DFT results

With r2SCAN+rVV10, we obtain for ZrKS2F (No. 62) a formation energy per atom of -2.22 eV per atom. Calculations on rock salt SnTe with DFT-PBEsol yield a formation energy per atom of -0.28 eV per atom. Experiment gives it a formation enthalpy of -61.2 kJ/mol (NaCl structure (B1), 298 K). With r2SCAN+U, we obtain for CuNa2F4 (No. 14) a formation energy per atom of -2.54 eV per atom. With r2SCAN+rVV10, we obtain for cassiterite (SnO2) a formation energy per atom of -1.95 eV per atom. As measured, it has a formation enthalpy of -138.8 kcal/mol, or -2.006 eV/atom (rutile). Calculations on VCuSb2S6 (No. 1) with r2SCAN+rVV10 yield a formation energy per atom of -0.43 eV per atom. With DFT (r2SCAN), we obtain for TaVAl (Imma) a formation energy per atom of -0.25 eV per atom. Calculations on WTiCa2O6 (No. 14) with r2SCAN+U yield a formation energy per atom of -3.03 eV per atom. With r2SCAN+rVV10, we obtain for ordered Mg0.5Cd0.5S (No. 115) a formation energy per atom of -1.21 eV per atom. With r2SCAN+U, we obtain for W2CoYO8 (No. 3) a formation energy per atom of -2.44 eV per atom. With DFT (r2SCAN), we obtain for Sn7Ni2Nd3 (No. 65) a formation energy per atom of -0.61 eV per atom. Calculations on Cu3PdCa4 (No. 25) with DFT (r2SCAN) yield a formation energy per atom of -0.27 eV per atom. With DFT (r2SCAN), we obtain for MoFe2 Laves phase (P63/mmc) a formation energy per atom of 0.14 eV per atom. Calculations on SnSc4S2 (No. 63) with DFT (r2SCAN) yield a formation energy per atom of -1.48 eV per atom. With DFT (r2SCAN), we obtain for C15b Cu5Zr a formation energy per atom of -0.14 eV per atom. With DFT (r2SCAN), we obtain for IrCo8 (No. 139) a formation energy per atom of 0.01 eV per atom. Calculations on Ag4TeSe2 (No. 12) with DFT (r2SCAN) yield a formation energy per atom of -0.05 eV per atom.